DFT results

[HSE06] alpha-Al2O3 (space group R-3c), vanadium (V, which isn't a vacancy) on Al's site, charge +1, spin 1/2, about C1 symmetry, nucleus: V with 6 O at 1.80 to 2.00 Å, part of the defect and with the most spin (remark: transition-metal guests' couplings missed their lab check; the orbital term is left out, and may be large): ⁵¹V isotropic HFCC = -121 MHz, b(⁵¹V) (A∥ = a + 2b) = -112 MHz